Computed values

Q: What does LAK with a full core hole on r²SCAN geometries give for an O atom (neighbours Ga at 1.87 Å (which has 4 O), In at 2.15 Å (5 O), In at 2.19 Å (5 O); 2.86 Å from the defect) at an O vacancy (charge 0; the missing O was bonded to 3 In; nearest metals In at 1.8 Å, In at 2.3 Å, In at 2.3 Å, Ga at 3.6 Å and Zn at 3.6 Å) in amorphous InGaZnO$_{4}$ with a low mass density of 5.53 g cm⁻³ (remark: such values missed their lab check; a learned potential made the glass)?
A: The O K-edge XANES onset shift (same atom, with defect minus without) is -0.28 eV and the change in oxygen K-edge X-ray absorption centroid energy from that of the same atom without the defect is 0.08 eV.